DFT results

Formula; Symmetry; System; Functional; Nb magnetic moment in the lowest-energy configuration [Bohr magnetons]; ΔV_rel (ground state) [Å3]; Shortest Nb-Si distance in the lowest-energy state [Å]; Shortest Nb-Ti distance in the lowest-energy state [Å]
hexagonal Si3Ti5; P63/mcm, No. 193; Nb interstitial migration; DFT (r2SCAN); 0.01; 14.4; 2.60; 3.11